First-principles data

| Crystal | System | Method | Remark | Result |
|---|---|---|---|---|
| a Ga dangling bond (backed by three As) near the interface of HfO2 on GaAs(110) | 1.0 Å into the GaAs from interface 1, the upper (110) face of GaAs against HfO2, total charge 0, reaction: Ga• + H2 → Ga-H + H | HSE06 | one path at one site in one model; the H2 is bound to the site; the released atom ends up bonded, not free; an end point may not be fully relaxed; not checked against measurements | forward activation energy 0.73 eV |
| regular O site near the interface between amorphous InGaZnO₄ and amorphous SiO₂ on top of it, model 2 | 5.7 Å into the amorphous SiO2 from interface 2, total charge +1, reaction: O-H → H on another O, sought towards the channel's middle | HISS | one path at one site in one model; not checked against measurements | forward activation energy 0.22 eV; reverse activation energy 0.34 eV; ΔE = E_final − E_initial -0.13 eV |
| O-vacancy defect close to the Al₂O₃-on-GaAs(001) interface (GaAs termination: Ga) | 0.1 Å into the amorphous Al2O3 from interface 1, the upper cation-terminated (001) face of GaAs against Al2O3, total charge +1, reaction: H in the O vacancy → the vacancy + H on a nearby anion | HISS | one path at one site in one model; not checked against measurements | forward activation energy 1.64 eV |
| an N dangling bond (backed by two Si) near the interface of Si3N4 on Si(001) | 3.3 Å into the amorphous Si3N4 from interface 1, total charge 0, reaction: N-H + H′2 → N-H′ + HH′ | HISS | one path at one site in one model; not checked against measurements | forward activation energy 3.23 eV; reverse activation energy 3.49 eV; ΔE = E_final − E_initial -0.26 eV |
| regular As-As bond near the Al₂O₃/As-terminated In₀.₅Ga₀.₅As(001) interface | 1.2 Å into the In0.5Ga0.5As from interface 1, the upper As-terminated (001) face of In0.5Ga0.5As against Al2O3, total charge 0, reaction: among the atoms of As-As + HF, a step that breaks As-As, Al-O and F-H and forms As-As, As-H, Al-F and Al-F | RPBE | one path at one site in one model; a more direct path may be much lower; an end point may not be fully relaxed; the path dips below its start; not checked against measurements | forward activation energy 0.29 eV |
| a Si dangling bond (backed by two Si and one O) near the interface of Al2O3 on Si(001) | 0.6 Å into the Si from interface 2, the lower (001) face of Si against Al2O3, total charge 0, reaction: Si• + H2 → Si-H + H | HISS | one path at one site in one model; the released atom ends up bonded, not free; the same calculation in HSE06 missed its lab check | forward activation energy 0.96 eV |
| regular Ge–Ge bond near the Ge(001)/GeO₂ interface | 1.1 Å into the Ge from interface 1, total charge 0, reaction: Ge-Ge + HF → Ge-F + H-Ge | r²SCAN+rVV10 | one path at one site in one model; more than one step, with one saddle converged; not checked against measurements | forward activation energy 2.47 eV; reverse activation energy 1.21 eV |
| near-interface Si dangling bond (back bonds: 2 N, 1 O) in Si₂N₂O on Si(001) | 3.5 Å into the amorphous Si2N2O from interface 1, total charge 0, reaction: Si-H + H′2 → Si-H′ + HH′ | HISS | one path at one site in one model; not checked against measurements | forward activation energy 2.18 eV; reverse activation energy 2.74 eV; ΔE = E_final − E_initial -0.56 eV |